Calculated properties

Compound & Symmetry & Functional & Remark & Calculated VBM–CBM gap [eV] \\
\hline
MnSi2 & I4/mmm & r²SCAN & - & 0.0 \\
Ta8AsS & C2/m & r²SCAN & - & 0.0 \\
CrAlZnS4 & Imma & HSE & - & 2.6 \\
CuTmO2 & P63/mmc & HSE & 4f levels left out & 4.0 \\